| Crystal | Case | Theory | Remark | Result |
|---|---|---|---|---|
| the aqueous reaction NH3 + Si(OH)3(OSiF3) → SiF3(NH2) + Si(OH)4 | undissociated molecules at 1 mol/L in pure water, no explicit solvent | ωB97M-V/C-PCM//B3LYP-D4 | checked against only a few measurements | ΔG of reaction (25 °C) 38.2 kJ/mol |
| HF + Si(OSiH3)3(OP(O)(OH)2) → SiF(OSiH3)2(OP(O)(OH)2) + SiH3(OH) (in aqueous solution) | 1 mol dm⁻³ in pure water, undissociated forms, no explicit solvent | PBE0-D3(BJ)/SMD//B3LYP-D4 | checked against only a few measurements; the continuum hydrates HF too weakly | ΔG of reaction (25 °C) -21.7 kJ/mol |
| aqueous HF + SiF3(OP(O)(OH)2) reaction that gives SiF4 + H3PO4 | 1 mol dm⁻³ in pure water, undissociated forms, no explicit solvent | LC-ωPBE-D3(BJ)/SMD//B3LYP-D4 | checked against only a few measurements; the continuum hydrates HF too weakly | ΔG of reaction (25 °C) -32.5 kJ/mol |
| aqueous reaction HF + H4O6Si2 (SMILES O[Si]1(O)O[Si](O)(O)O1) → Si(OH)3(OSiF(OH)2) | 1 mol dm⁻³ in pure water, undissociated forms, no explicit solvent | ωB97M-V/SMD//B3LYP-D4 | checked against only a few measurements; the continuum hydrates HF too weakly | ΔG of reaction (25 °C) -111.8 kJ/mol; ΔE_rxn (electronic) -146.2 kJ/mol |
| H2O2 + GeH4 → H2O + GeH3(OH) (in water) | 1 mol dm⁻³ in pure water, undissociated forms, no explicit solvent | PBE0-D3(BJ)/SMD//B3LYP-D4 | checked against only a few measurements | ΔG of reaction (25 °C) -351.0 kJ/mol |
| aqueous HF + Ge(OH)3(NHGe(OH)3) reaction that gives Ge(OH)3(NH2) + GeF(OH)3 | 1 mol dm⁻³ in pure water, undissociated forms, no explicit solvent | LC-ωPBE-D3(BJ)/SMD//B3LYP-D4 | checked against only a few measurements; the continuum hydrates HF too weakly | ΔG of reaction (25 °C) -41.1 kJ/mol |
| H2O + Ge(OH)3(NH2) → NH3 + Ge(OH)4 (in water) | 1 mol dm⁻³ in pure water, undissociated forms, no explicit solvent | r²SCAN-D4/SMD//B3LYP-D4 | checked against only a few measurements | ΔG of reaction (25 °C) -26.4 kJ/mol |
| the aqueous reaction HF + GaCl2(AsH2)(H2O) → AsH3 + GaFCl2(H2O) | undissociated molecules at 1 mol/L in pure water, no explicit solvent | ωB97M-V/C-PCM//B3LYP-D4 | checked against only a few measurements | ΔG of reaction (25 °C) -29.4 kJ/mol |
| HF + Si(OH)(NH2)2(NHSiH3) → SiH3(NH2) + SiF(OH)(NH2)2 (in water) | 1 mol dm⁻³ in pure water, undissociated forms, no explicit solvent | LC-ωPBE-D3(BJ)/SMD//B3LYP-D4 | checked against only a few measurements; the continuum hydrates HF too weakly | ΔG of reaction (25 °C) -78.6 kJ/mol |
| aq. reaction yielding SiH3(NH2) + SiF(NH2)2(OS(O)2(OH)) from SiF(NH2)2(NHSiH3) + H2SO4 | 1 mol dm⁻³ in pure water, undissociated forms, no explicit solvent | ωB97M-V/C-PCM//B3LYP-D4 | checked against only a few measurements | ΔG of reaction (25 °C) -73.6 kJ/mol |
| the aqueous reaction H2O + Si(GeH3)2(SiH3)(SiH2OH) → SiH2(OH)2 + SiH(GeH3)2(SiH3) | undissociated molecules at 1 mol/L in pure water, no explicit solvent | ωB97M-V/C-PCM//B3LYP-D4 | checked against only a few measurements | ΔG of reaction (25 °C) -108.6 kJ/mol |
| H2O + GeF3(OSiH3) → SiH3(OH) + GeF3(OH) (in water) | 1 mol dm⁻³ in pure water, undissociated forms, no explicit solvent | ωB97M-V/C-PCM//B3LYP-D4 | checked against only a few measurements | ΔG of reaction (25 °C) -4.5 kJ/mol |
| SiF(OH)2(CH3) + HF → CH4 + SiF2(OH)2 (in water) | 1 mol dm⁻³ in pure water, undissociated forms, no explicit solvent | DLPNO-CCSD(T)/CBS//B3LYP-D4 plus ωB97M-V/SMD solvation | checked against only a few measurements; the continuum hydrates HF too weakly | ΔG of reaction (25 °C) -126.2 kJ/mol |
| H2O + GeH(OH)2(SiH3) → GeH(OH)3 + SiH4 (in water) | 1 mol dm⁻³ in pure water, undissociated forms, no explicit solvent | ωB97M-V/C-PCM//B3LYP-D4 | checked against only a few measurements | ΔG of reaction (25 °C) -42.2 kJ/mol |
| H3PO4 + SiF3(OB(OH)2) → SiF3(OP(O)(OH)2) + B(OH)3 (aqueous phase) | 1 mol dm⁻³ in pure water, undissociated forms, no explicit solvent | LC-ωPBE-D3(BJ)/SMD//B3LYP-D4 | checked against only a few measurements | ΔG of reaction (25 °C) 7.9 kJ/mol |
| H2O2 + Zr(OH)3(NHZrF3) → ZrF3(OOH) + Zr(OH)3(NH2) (in water) | 1 mol dm⁻³ in pure water, undissociated forms, no explicit solvent | ωB97M-V/SMD//B3LYP-D4 | checked against only a few measurements | ΔG of reaction (25 °C) -64.5 kJ/mol; ΔE_rxn (electronic) -74.9 kJ/mol |
| aqueous HCl + Zr(OH)3(OSi(OH)3) reaction that gives Si(OH)4 + ZrCl(OH)3 | 1 mol dm⁻³ in pure water, undissociated forms, no explicit solvent | r²SCAN-D4/SMD//B3LYP-D4 | checked against only a few measurements | ΔG of reaction (25 °C) -32.3 kJ/mol |
| aqueous reaction HF + H13FSi9 (SMILES F[Si]12[SiH2][SiH]3[SiH2][SiH]([SiH2][SiH]1[SiH2]3)[SiH2]2) → H14F2Si9 (SMILES F[Si]1(F)[SiH2][SiH]2[SiH2][SiH]([SiH3])[SiH2][SiH]1[SiH2]2) | 1 mol dm⁻³ in pure water, undissociated forms, no explicit solvent | ωB97M-V/C-PCM//B3LYP-D4 | checked against only a few measurements | ΔG of reaction (25 °C) -106.4 kJ/mol |
| reaction producing YF(OH)2(H2O) plus Y(OH)3(H2O) from Y(OH)2(OYF(OH)(H2O))(H2O) and H2O in aqueous medium | 1 mol dm⁻³ in pure water, undissociated forms, no explicit solvent | ωB97M-V/SMD//B3LYP-D4 | checked against only a few measurements | ΔG of reaction (25 °C) 39.3 kJ/mol; ΔE_rxn (electronic) 70.7 kJ/mol |
| the aqueous reaction H2O + Ga(OH)2(OGaF2(H2O))(H2O) → GaF2(OH)(H2O) + Ga(OH)3(H2O) | undissociated molecules at 1 mol/L in pure water, no explicit solvent | PBE0-D3(BJ)/SMD//B3LYP-D4 | checked against only a few measurements | ΔG of reaction (25 °C) 41.1 kJ/mol |
| aqueous H2O2 + Ta(O)(OH)2(NHTa(O)(OH)2) reaction that gives Ta(O)(OH)2(NH2) + Ta(O)(OH)2(OOH) | 1 mol dm⁻³ in pure water, undissociated forms, no explicit solvent | ωB97M-V/C-PCM//B3LYP-D4 | checked against only a few measurements | ΔG of reaction (25 °C) -13.5 kJ/mol |
| aqueous reaction Si(OH)3(CH=CH2) + H2O → CH2(=CH2) + Si(OH)4 | 1 mol dm⁻³ in pure water, undissociated forms, no explicit solvent | LC-ωPBE-D3(BJ)/SMD//B3LYP-D4 | checked against only a few measurements | ΔG of reaction (25 °C) -98.9 kJ/mol |
| CH3C(O)OOH + SnH3(SiH3) → CH3COOH + SnH3(OSiH3) (in water) | 1 mol dm⁻³ in pure water, undissociated forms, no explicit solvent | ωB97M-V/SMD//B3LYP-D4 | checked against only a few measurements | ΔG of reaction (25 °C) -424.2 kJ/mol; ΔE_rxn (electronic) -428.7 kJ/mol |
| the aqueous reaction H2O2 + GeH2(SiH3)2 → H2O + GeH2(SiH3)(OSiH3) | undissociated molecules at 1 mol/L in pure water, no explicit solvent | LC-ωPBE-D3(BJ)/SMD//B3LYP-D4 | checked against only a few measurements | ΔG of reaction (25 °C) -411.7 kJ/mol |
| H3PO4 + Sn(OH)3(OGa(OH)2(H2O)) → P(O)(OH)2(OGa(OH)2(H2O)) + Sn(OH)4 (in aqueous solution) | 1 mol dm⁻³ in pure water, undissociated forms, no explicit solvent | r²SCAN-D4/SMD//B3LYP-D4 | checked against only a few measurements | ΔG of reaction (25 °C) -36.0 kJ/mol |
| aqueous NH2OH + Ti(OH)3(OTi(OH)3) reaction that gives Ti(OH)3(ONH2) + Ti(OH)4 | 1 mol dm⁻³ in pure water, undissociated forms, no explicit solvent | ωB97M-V/SMD//B3LYP-D4 | checked against only a few measurements | ΔG of reaction (25 °C) -13.4 kJ/mol; ΔE_rxn (electronic) -4.7 kJ/mol |
| conversion of H3PO4 and Si(OH)3(OSiF3) to Si(OH)3(OP(O)(OH)2) and SiF3(OH) in aqueous medium | 1 mol dm⁻³ in pure water, undissociated forms, no explicit solvent | DLPNO-CCSD(T)/CBS//B3LYP-D4 plus ωB97M-V/SMD solvation | checked against only a few measurements | ΔG of reaction (25 °C) 7.2 kJ/mol |
| conversion of H3PO4 and SiF(OH)2(OSiF3) to SiF3(OP(O)(OH)2) and SiF(OH)3 in aqueous medium | 1 mol dm⁻³ in pure water, undissociated forms, no explicit solvent | LC-ωPBE-D3(BJ)/SMD//B3LYP-D4 | checked against only a few measurements | ΔG of reaction (25 °C) 20.3 kJ/mol |
| reaction producing YF2(OOH)(H2O) plus Y(OH)3(H2O) from Y(OH)2(OYF2(H2O))(H2O) and H2O2 in aqueous medium | 1 mol dm⁻³ in pure water, undissociated forms, no explicit solvent | PBE0-D3(BJ)/SMD//B3LYP-D4 | checked against only a few measurements | ΔG of reaction (25 °C) 29.8 kJ/mol |
| HF + SiF(NH2)2(NHSiH3) → SiH3(NH2) + SiF2(NH2)2 (in water) | 1 mol dm⁻³ in pure water, undissociated forms, no explicit solvent | PBE0-D3(BJ)/SMD//B3LYP-D4 | checked against only a few measurements; the continuum hydrates HF too weakly | ΔG of reaction (25 °C) -72.6 kJ/mol |
| CH3C(O)OOH + SiH(OH)(GeH3)(SiH3) → CH3COOH + Si(OH)2(GeH3)(SiH3) (in water) | 1 mol dm⁻³ in pure water, undissociated forms, no explicit solvent | DLPNO-CCSD(T)/CBS//B3LYP-D4 plus ωB97M-V/SMD solvation | checked against only a few measurements | ΔG of reaction (25 °C) -444.6 kJ/mol |
| the aqueous reaction Si(OH)2(OSiH3)(CH2CH3) + H2O → Si(OH)3(CH2CH3) + SiH3(OH) | undissociated molecules at 1 mol/L in pure water, no explicit solvent | LC-ωPBE-D3(BJ)/SMD//B3LYP-D4 | checked against only a few measurements | ΔG of reaction (25 °C) 8.8 kJ/mol |